Within r2SCAN meta-GGA, CaIn15Sn4 (P4/mmm) is found to have a ħω_p of 5.82 eV, an rms Fermi velocity ⟨v_F²⟩^(1/2) of 8.36 ×10⁵ m/s, a λ × ρ0 of 13.2 ×10⁻¹⁶ Ω m², a lowest plasma frequency ωp of 5.33 eV, a maximum Drude plasma frequency of 6.05 eV and a ρ × λ (best axis) of 12.1 ×10⁻¹⁶ Ω m².

Nb12IrAu3 (Pmmm) was studied in r2SCAN meta-GGA, where its ħω_p equals 2.69 eV, its rms Fermi velocity ⟨v_F²⟩^(1/2) equals 1.95 ×10⁵ m/s, its λ × ρ0 equals 15.2 ×10⁻¹⁶ Ω m², its lowest plasma frequency ωp equals 2.62 eV, its maximum Drude plasma frequency equals 2.75 eV and its ρ × λ (best axis) equals 15.1 ×10⁻¹⁶ Ω m².

La2FeC4 (Ibam) was studied in r2SCAN meta-GGA, where its ħω_p equals 1.88 eV, its rms Fermi velocity ⟨v_F²⟩^(1/2) equals 2.32 ×10⁵ m/s, its λ × ρ0 equals 34.0 ×10⁻¹⁶ Ω m², its lowest plasma frequency ωp equals 1.10 eV, its maximum Drude plasma frequency equals 2.73 eV and its ρ × λ (best axis) equals 17.5 ×10⁻¹⁶ Ω m².

La8Ag2Al (C2/m) was studied in r2SCAN meta-GGA, where its ħω_p equals 2.49 eV, its rms Fermi velocity ⟨v_F²⟩^(1/2) equals 2.84 ×10⁵ m/s, its λ × ρ0 equals 23.9 ×10⁻¹⁶ Ω m², its lowest plasma frequency ωp equals 2.17 eV, its maximum Drude plasma frequency equals 2.65 eV and its ρ × λ (best axis) equals 21.8 ×10⁻¹⁶ Ω m².

Within r2SCAN meta-GGA, MgPd15Cu4 (P4/mmm) is found to have a ħω_p of 5.14 eV, an rms Fermi velocity ⟨v_F²⟩^(1/2) of 3.66 ×10⁵ m/s, a λ × ρ0 of 8.31 ×10⁻¹⁶ Ω m², a lowest plasma frequency ωp of 4.82 eV, a maximum Drude plasma frequency of 5.29 eV and a ρ × λ (best axis) of 8.00 ×10⁻¹⁶ Ω m².

Within r2SCAN meta-GGA, Ni12Sn3As (P4/mmm) is found to have a ħω_p of 2.07 eV, an rms Fermi velocity ⟨v_F²⟩^(1/2) of 2.53 ×10⁵ m/s, a λ × ρ0 of 31.9 ×10⁻¹⁶ Ω m², a lowest plasma frequency ωp of 1.63 eV, a maximum Drude plasma frequency of 2.26 eV and a ρ × λ (best axis) of 26.4 ×10⁻¹⁶ Ω m².

Pb2EuS3 (P-3m1) was studied in r2SCAN+rVV10, where its ħω_p equals 0.35 eV, its rms Fermi velocity ⟨v_F²⟩^(1/2) equals 1.74 ×10⁵ m/s, its lowest plasma frequency ωp equals 0.22 eV, its maximum Drude plasma frequency equals 0.40 eV, its ρ × λ (best axis) equals 819 ×10⁻¹⁶ Ω m² and its current spin polarisation P equals 20 %.

Within r2SCAN meta-GGA, LaBe13 (Fm-3c) is found to have a ħω_p of 3.94 eV, an rms Fermi velocity ⟨v_F²⟩^(1/2) of 5.51 ×10⁵ m/s and a λ × ρ0 of 18.9 ×10⁻¹⁶ Ω m².

CaIn4Ga2 (Cmmm) was studied in r2SCAN meta-GGA, where its ħω_p equals 5.81 eV, its rms Fermi velocity ⟨v_F²⟩^(1/2) equals 8.35 ×10⁵ m/s, its λ × ρ0 equals 13.2 ×10⁻¹⁶ Ω m², its lowest plasma frequency ωp equals 5.58 eV, its maximum Drude plasma frequency equals 6.10 eV and its ρ × λ (best axis) equals 12.1 ×10⁻¹⁶ Ω m².

Ni6IrZn5 (Immm) was studied in r2SCAN meta-GGA, where its ħω_p equals 3.15 eV, its rms Fermi velocity ⟨v_F²⟩^(1/2) equals 2.64 ×10⁵ m/s, its λ × ρ0 equals 14.7 ×10⁻¹⁶ Ω m², its lowest plasma frequency ωp equals 2.88 eV, its maximum Drude plasma frequency equals 3.55 eV and its ρ × λ (best axis) equals 11.0 ×10⁻¹⁶ Ω m².

Within r2SCAN meta-GGA, Nb10Ga3Sn3 (Fmm2) is found to have a ħω_p of 2.84 eV, an rms Fermi velocity ⟨v_F²⟩^(1/2) of 2.95 ×10⁵ m/s, a λ × ρ0 of 20.0 ×10⁻¹⁶ Ω m², a lowest plasma frequency ωp of 2.28 eV, a maximum Drude plasma frequency of 3.65 eV and a ρ × λ (best axis) of 15.1 ×10⁻¹⁶ Ω m².

Within r2SCAN meta-GGA, Zr2RuAu (P4/mmm) is found to have a ħω_p of 4.88 eV, an rms Fermi velocity ⟨v_F²⟩^(1/2) of 4.74 ×10⁵ m/s, a λ × ρ0 of 10.3 ×10⁻¹⁶ Ω m², a lowest plasma frequency ωp of 4.16 eV, a maximum Drude plasma frequency of 5.20 eV and a ρ × λ (best axis) of 9.18 ×10⁻¹⁶ Ω m².